* rubidium cobalt hydride Rb3CoH6 (Fm-3m, #225): HSE06 mean atomic volume 15.6 Å³/atom
* MoPtCo intermetallic (P21/m, #11): AM05 net magnetic moment μ 0.19 μB per atom